DFT results

Q: What does r2SCAN+rVV10 shifted to the HSE06 gap give for Ag2PbRuCl8 (space group P-1)?
A: The refractive index (589 nm, 16° from c) is 1.46, the real part of the refractive index at 589 nm with the electric field 41° off the a axis is 1.97 and the principal refractive index at 589 nm (47° from b) is 2.07.

Q: What does r²SCAN give for Nb2Mn5AlB2 (space group P4/mbm)?
A: The electron occupation of the 4d subshell per niobium atom is 4.2, the occupied Nb 4d band center relative to the Fermi level is -2.83 eV, the electron occupation of the 3d subshell per manganese atom is 5.8, the occupied Mn 3d band center relative to the Fermi level is -2.43 eV, the electron occupation of the 3p subshell per aluminum atom is 2.5 and the occupied Al 3p band center relative to the Fermi level is -3.43 eV.

Q: What does r²SCAN give for Na2SrPuS4 (space group P2/m)?
A: The magnetic moment is 0.5 μB/atom.

Q: What does r²SCAN give for PtCu5Zn6 (space group Immm)?
A: The nearest-neighbour Cu–Zn distance is 2.52 Å and the nearest-neighbour Pt–Zn distance is 2.61 Å.